Task: estimate the ωB97X-D3(BJ) result for gaseous NbCl5(NMe3)⁻ (doublet, anion of: pentachloro(trimethylamine)niobium).
Answer: maximum Cl-Nb-N angle 175 deg